vdW-DF-cx gives TlCl₂Br (Cm) (remark: doubtful: it includes the strain energy of another functional's geometry) a ΔHf of -0.81 eV atom⁻¹.